Compound & Symmetry & Functional & ΔH$_{mix}$ relative to CsAgO (I4/mmm) and CsCuO (I4/mmm) [meV/atom] \\
\hline
Cs$_4$Cu$_3$AgO$_4$ & Fmm2 & LDA & -1.617 \\